Within HSE06 (relaxed in HSE06), F on O's site in amorphous Ga-Zn oxide (Ga:Zn = 1:1) (at an O site originally bonded to Ga at 1.83 Å, Ga at 1.88 Å, Zn at 1.99 Å) (remark: a learned potential made the glass; not checked against measurements; one site in one model) is found to have a Fermi level, counted upwards from the conduction band minimum, at which the ion takes two electrons and parts into a neutral O vacancy and a distant ion (charge +1) of 0.19 eV.
A C atom (bonded to 3 H and C) of intact adsorbed acetic acid on a-Ta2O5 (4.7 OH/nm²) (adsorbed at an areal density of 0.79/nm²) was studied in HSE06 ΔSCF on r²SCAN+rVV10 geometries (remark: its lab check passed, but had no case like this; one small patch, and a learned potential made the glass; the surface is metastable, as it has a lower form; at best metastable, as a reacted form is lower), where its EB(C 1s) (adsorbate-free surface E_vac = 0, calibrated to one experimental line) equals 290.57 eV.
The reaction O-Zr(NEtMe)3* + N2H4 → O-Zr(NEtMe)2(NHNH2)* + HNEtMe (co-reactant's ligand exchange; following O-H* + Zr(NEtMe)4 → O-Zr(NEtMe)3* + HNEtMe; the grafted Zr is bonded to one O and one OH of the surface) on α-cristobalite SiO2(101) slab with 4.9 single Si–OH groups per square nanometer of surface (simulation cell of area 1.63 nm²) was studied in transition-state theory on rev-vdW-DF2//r²SCAN+rVV10 (remark: r2SCAN+rVV10 missed its lab check on barriers; a barrierless path may exist; a higher saddle may lie on the way; a lower path may exist), where its log10 of the first-order rate constant in s⁻¹ for barrier crossing from the adsorbed state at 100 °C equals 3.0, its log10 of the first-order rate constant in s⁻¹ for barrier crossing from the adsorbed state at 200 °C equals 5.0, its log10 of the first-order rate constant in s⁻¹ for barrier crossing from the adsorbed state at 300 °C equals 6.2 and its log10 of the first-order rate constant in s⁻¹ for barrier crossing from the adsorbed state at 400 °C equals 7.1.
Cleavage through a sheet of Nb on Mo sites in the (100) plane of Mo [Im-3m] (2.52 Nb per nm² or 1 per 4 primitive cells of the plane, neutral cell, cut between atomic planes 1.58 Å apart, with Nb on the relaxed surface after cleaving) was studied in DFT-r2SCAN (remark: may be of another magnetic state; r2SCAN probably overstates the clean faces' magnetism), where its net Bader charge of niobium equals 0.43 e, its minimum Nb-Mo distance equals 2.551 Å and its height of niobium relative to the outermost substrate atom equals 0.10 Å.
Within r²SCAN+rVV10//rev-vdW-DF2, the transfer of an acetylacetonate ligand from Rh(acac)(CO)2* to the Rh(100) surface, leaving Rh(CO)2* (acac: acetylacetonate) (remark: this method puts whole depositions too far uphill) is found to have a reaction energy with each species adsorbed separately of 0.22 eV.
an In vacancy with added H near the interface of amorphous HfO2 on amorphous In2O3 (0.8 Å into the amorphous In2O3 from interface 1) was studied in HISS (remark: one site in one model; a metastable level in HSE06; the same calculation in HSE06 missed its lab check), where its Et − Ev (+1/0), a-In2O3 equals 1.36 eV, its Et − Ev (0/-1), a-In2O3 equals 1.96 eV and its Et − Ev (-1/-2), a-In2O3 equals 1.50 eV.
Within r²SCAN+rVV10, layered hexagonal (held flat) AlN with Zn on 4.17% of the cation sites and Ge on 4.17% of the cation sites (stress-free, one quasi-random Al44Zn2Ge2N48 cell) is found to have a cell volume normalised by the number of cation sites of 19.60 Å3 and a c/a of 1.269.
the reaction Ir(CH2CHCHCH2)(Cp)* → Ir(CH2CHCHCH2)* + (Cp)* on Ir(211) precovered with 7.7 CO per nm² (A = 1.82 nm²) was studied in r²SCAN+rVV10//rev-vdW-DF2 (remark: the same calculation in rev-vdW-DF2 missed its lab check on clean surfaces' barriers; the barrier may be too high, as the path starts above the reactants' lowest state; the clean surface was searched harder than the layer; DFT didn't follow the whole path; the clean surface's value is doubtful; it binds differently on the clean surface), where its transition-state destabilization relative to the clean surface, both energies referenced to the gas (positive = less stable) equals 3.67 eV.
An O atom (bonded to 4 In at 2.09 to 2.51 Å) in amorphous In-Zn oxide (In:Zn = 5:1) (defect-free, quenched sample 6) was studied in LAK on r²SCAN geometries (remark: such values missed their lab check; a learned potential made the glass), where its ¹⁷O quadrupolar coupling constant C_Q equals -3.05 MHz.
the gas-phase reaction Hf(CH3)2Cp2 + SiCl(OSiH3)3 → Hf(CH3)2CpCl + Si(OSiH3)3(cyclo[CHCHCHCHCH]) (second reactant: a molecular model of a chloride; surface modeled: silica) was studied in ωB97X-D3(BJ), where its Hf-Cl bond length in the first product (bond formed by the reaction) equals 2.37 Å, its Mayer bond order of the new Hf-Cl bond in the first product equals 1.05, its Hirshfeld atomic charge of hafnium in product 1 equals 0.62 e, its length of the newly formed Si–C bond in the second product equals 1.87 Å, its BO_Mayer(Si–C) of the new bond in product 2 equals 0.98 and its Hirshfeld net atomic charge on the silicon atom at the site of reaction in the second product equals 0.56 e.
Within DFT-PBEsol, randomly placed Ge atoms on Ta sites in Ta [Im-3m] (12.0 per 100 lattice sites) is found to have a typical spacing from one germanium atom to the closest other germanium atom of 3.33 Å, a typical separation of Ge from its nearest Ta neighbour of 2.73 Å and a typical spacing from one tantalum atom to the closest other tantalum atom of 2.78 Å.
Within HSE06 on r²SCAN geometries, an In atom (bonded to 6 O; 2.84 Å from the defect) at interstitial H (charge +1; as a hydroxyl; nearest metals Ga at 2.6 Å, In at 2.7 Å, In at 2.8 Å, In at 2.8 Å and Ga at 3.1 Å) in amorphous indium-gallium oxide (2:1 In:Ga) (remark: such values missed their lab check, which had only other elements; a learned potential made the glass) is found to have a ¹¹⁵In nuclear quadrupole coupling constant (C_Q) of 177 MHz.
Within LAK ΔSCF on r²SCAN geometries, an N atom (bonded to 1 H at 1.04 Å and 3 Ti at 2.14 to 2.16 Å; bonded to the added H; 4.2 Å into the electrode from the electrode's other outer plane) at interstitial H (3.6 Å into the electrode from the electrode's outer plane) in a stack of amorphous Al2O3 film with TiN(001) top and bottom electrodes (remark: atoms' shifts narrowly missed their lab check; one small model of the interface; the stack has a lower, rebuilt form) is found to have a defect-induced shift in the N 1s binding energy of the same atom of 0.94 eV.
Within PBEsol on r²SCAN+rVV10 geometries, a free-standing (001) slab of polar orthorhombic (Pca21) ZrO2 with 6 cation layers (polar c axis, 1×2 supercell, 2 OH⁻ adsorbed on the positive surface and as many H⁺ on the negative, 2 In substituting for Zr and 1 O vacancy, all per 53 Å² cell, dopants in the central layers) (remark: not checked against measurements; includes a rearrangement of a face; sensitive to the arrangement of H; its sign can depend on which middle layer the dopants took) is found to have a change in the vacuum level difference across the slab relative to the undoped slab (positively polarised face minus negatively polarised face) of -1.27 eV.
Within PBEsol ΔSCF on r²SCAN+rVV10 geometries, a surface Hf atom (bonded to 6 O; 0.8 Å below the adsorbate-free surface's top heavy atom) beside intact adsorbed HCOOH on bare monoclinic HfO2(001) (coverage 0.95 per nm²) (remark: its lab check passed, but had no case like this; the surface is metastable, as it has a lower form; its calibration, in a metal, may not carry over; at best metastable, as a reacted form is lower; a bond of the surface opens; less sure for a transition metal in a compound) is found to have an EB(Hf 4f7/2) (adsorbate-free surface E_vac = 0, calibrated to one experimental line) of 21.95 eV.
A C atom (in a molecule with no bond to the surface; bonded to 3 C and Ru; one of 3 alike) of intact adsorbed (2,4-dimethylpentadienyl)(ethylcyclopentadienyl)ruthenium on hydroxylated α-Al2O3(0001) surface with 15.3 bridging OH groups per nm² (adsorbed at an areal density of 0.73/nm²) was studied in PBEsol ΔSCF on r²SCAN+rVV10 geometries (remark: its lab check passed, but had no case like this), where its EB(C 1s) (adsorbate-free surface E_vac = 0, calibrated to one experimental line) equals 289.51 eV.
The reaction H2Se(g) → SeH* + H* (dissociative adsorption; SeH goes to the Ge adatom and H to the Ge rest atom) at an adatom and the nearest rest atom (bare Ge and bare Ge) on clean Ge(111)-2×2 with adatoms (1.66 nm² cell) was studied in rev-vdW-DF2//r²SCAN+rVV10 (remark: r2SCAN+rVV10 missed its lab check on barriers), where its activation energy with respect to the adsorbed reactant equals 0.08 eV, its energy of the transition state above the separated reactants equals -0.23 eV, its backward reaction barrier equals 0.81 eV and its effective energy barrier (largest climb from any state to any later state on the path) equals 0.08 eV.
The reaction H(g) + F* → HF(g) (abstraction by a radical) at a surface C atom on otherwise hydrogen-terminated diamond(111) (next to an H-covered C atom, in-plane cell area 0.88 nm²) was studied in ωB97M-V//r²SCAN+rVV10 with a CCSD(T) cluster correction (remark: not checked against measurements), where its adsorption energy before reaction (negative if bound) equals -0.01 eV, its reaction energy after desorption of the gaseous product, relative to the separated reactants equals -0.80 eV, its reaction energy from separated reactants to adsorbed products, before desorption equals -0.84 eV and its energy needed to release the adsorbed product into the gas phase equals 0.04 eV.
InSb (F-43m) with Be on 6.25% of the In sites (9.0×10²⁰ cm⁻³) (periodic array of neutral dopants, at the undoped r2SCAN+rVV10 lattice, no spin-orbit coupling) was studied in HSE06 on r²SCAN geometries (remark: this method missed its lab check), where its computed energy gap change of the dopant-free host with an equal number of holes in a homogeneous neutralizing background equals -0.018 eV, its optical bandgap increase of the undoped host with as many holes in a homogeneous neutralizing background equals 0.593 eV, its optical mass m_opt with the acceptors replaced by host atoms and jellium at the same hole count equals 0.394 m_0 and its unscreened ħω_p (undoped host, same hole concentration in jellium) equals 1.78 eV.
The ligand transfer F* + B(CH3)3 → CH3* + BF(CH3)2, which hands CH3 to a top Zn atom (originally bonded to 5 F) on ZnF2(110) (1.65 nm² cell) was studied in rev-vdW-DF2//r²SCAN+rVV10 (remark: r2SCAN+rVV10 missed its lab check on barriers), where its reaction barrier with respect to the adsorbed reactant equals 0.91 eV, its ΔETS (relative to the separated reactants) equals 0.31 eV, its activation energy of the reverse reaction, measured from the adsorbed products equals 0.48 eV and its overall barrier height with desorption, max(Ej − Ei) for state j after state i equals 1.06 eV.
thermal ALD of Ru on Ru(10-15) from Ru(EtCp)(dmpd), then H2 (doses: 10 Pa for 2 s then 100 Pa for 10 s, with 5 s purges, dmpd: 2,4-dimethylpentadienyl) was studied in a mean-field microkinetic model on r²SCAN+rVV10//rev-vdW-DF2 (worse than guessing on published processes) (remark: this model missed its lab check; every site acts as a step edge in the model; the precursor already loosens a ligand as it lands; the model has no sink for the precursor's carbon, so any that stays limits growth; no growth of Ru, with solid C favoured; that may be false, as this functional puts deposition too far uphill), where its net per-cycle Ru growth at 100 °C equals 0.00 atoms/nm² and its net per-cycle Ru growth at 300 °C equals 0.021 atoms/nm².
the post-reaction complex of the gas-phase protolysis Rh(CH2CHCH2)(CO)2 + CH3CH2OH → Rh(CH3CH2O)(CO)2 + CH3CHCH2 (singlet state) was studied in ωB97X-D3(BJ), where its ΔS(298 K, 1 bar) relative to separated reactants equals -157.2 J/(mol K) and its total Hirshfeld charge of the reactant 1 fragment equals 0.28 e.
the Ge-Si bond-breaking step in wet etching of SiGe (modeled by the Ge(SiH3)(OH)2-SiH3 cluster) by liquid water (neat H₂O, associative path, 4 added explicit H₂O) was studied in r²SCAN-D4/SMD//B3LYP-D4 (remark: this method missed its lab check; in ωB97M-V/SMD it lies below a neighboring minimum, so is no barrier from that side), where its G(TS1) − ΣG(isolated reactants) at 25 °C (Ge–O bond formation and 2 H transfers) equals 65.8 kJ mol⁻¹.
Within r²SCAN+rVV10, one CH4 molecule in a-As2Se3 (at one cell's bottleneck, in a ring of 6 As and 5 Se atoms, centred 2.08 Å from the nearest atom of the undisturbed glass, closest contact H to As 2.60 Å, at the transition state) (remark: a learned potential made the glass; one of the path's saddles is unconfirmed, so the barrier may be too low; a lower path may be missing) is found to have a 7th largest harmonic wavenumber of the guest species with the host immobilized of 1320 cm⁻¹, a 8th largest harmonic wavenumber of the guest species with the host immobilized of 1300 cm⁻¹, a 9th largest harmonic wavenumber of the guest species with the host immobilized of 1290 cm⁻¹, a 10th largest harmonic wavenumber of the guest species with the host immobilized of 490 cm⁻¹, a 11th largest harmonic wavenumber of the guest species with the host immobilized of 330 cm⁻¹ and a 12th largest harmonic wavenumber of the guest species with the host immobilized of 290 cm⁻¹.